DFT results

compound  symmetry  case  functional  remark  result
nickel monoaluminide  Pm$\bar{3}$m  pulled along [111] under a steady isostatic pressure of 8 GPa, otherwise free to deform, stress and strain zeroed after pressurization  DFT (r2SCAN)  -  min. phonon freq. (12.5% tensile strain, small-supercell q-points, excl. Γ acoustic modes, imaginary if < 0) 1.38 THz
tantalum metal  Im$\bar{3}$m  H_i-N_i defect pair, 108-site supercell, H–N distance 2.13 Å, 3 shared host neighbors, H coordinated by 4 Ta and N by 6 Ta  DFT (r2SCAN)  -  relaxation volume change ΔV$_{rel}$ on pairing 0.0 Å^3; greatest distance moved by a host atom 0.38 Å; partial charge on hydrogen from Bader analysis -0.66 e; minimum H-Ta distance 1.82 Å; partial charge on nitrogen from Bader analysis -1.73 e; minimum N-Ta distance 2.01 Å
(21$\bar{3}$4) TB in h.c.p. Zr  -  -  RPBE  not checked against measurements; may depend on the cell's size; the boundary is a wide layer  W$_{sep}$ (work of separation) 2.64 J/m²
molybdenum disilicide  I4/mmm  C11b structure, under hydrostatic tensile stress  DFT (r2SCAN)  -  Si–Si distance for the most elongated neighbor pair under 10% average linear strain 2.963 Å; Si–Si distance for the most elongated neighbor pair under 12% average linear strain 3.055 Å; Si–Si distance for the most elongated neighbor pair under 14% average linear strain 3.184 Å
Rh$_{7}$Mg$_{4}$As$_{6}$  Im$\bar{3}$m  r2SCAN-relaxed structure  DFT (PBEsol)  -  average carrier speed at the Fermi level 3.74 ×10⁵ m/s
amorphous In-Ga-Zn oxide (In:Ga:Zn = 1:1:4)  -  O atom (bonded to 3 In and 1 Zn; 3.44 Å from the defect) at interstitial H (charge -1; as a hydroxyl; nearest metals In at 2.4 Å, Zn at 2.5 Å, In at 2.6 Å, Zn at 2.6 Å and Ga at 3.5 Å)  DFT (r2SCAN)  not checked against measurements; a learned potential made the glass; it may ionize in a larger cell; metals trap two of the electrons, and in HSE06 such forms are almost never as stable as charge +1; without the cell's charged background, about 0.2 eV higher per unit of positive charge; with the core hole its sign may differ  initial-state contribution to the O 1s binding energy shift from the average over O atoms in the defect-free film -0.35 eV; initial-state O 1s core-level binding energy shift relative to the same atom in the defect-free structure -0.07 eV
gas-phase electron-impact dissociative ionization PtCl(CO) + e⁻ → Cl⁺ + Pt(CO) + 2e⁻  -  -  PBE0-D3(BJ)//ωB97X-D3(BJ)  not checked against measurements  thermochemical reaction threshold ΔE(0 K) 16.19 eV
m-zirconium dioxide  -  oxygen monovacancy (V_O), threefold-coordinated O site, +2 charge state, free-carrier scattering neglected, defect concentration 1×10²⁰ cm⁻³, T = 300 K, RTA  PBEsol (partly with r2SCAN force constants) + T-matrix and Boltzmann transport  the same calculation in r2SCAN missed its lab check on dopants that give free carriers; the defect's scattering is probably a little low; the host's anharmonic force constants fit less well than usual; a lower structure may have been missed; this charge state may not be the stable one  frequency below which phonons contribute 50% of κ$_{L}$ 2.6 THz; phonon mean free path at 50% cumulative thermal conductivity 26 nm